VSiC2 [P3m1], (11-20) surface, 7.8 Å film
functional: PBE
remark: doubtful: it includes the strain energy of another functional's geometry
surface formation energy: 2.32 J/m2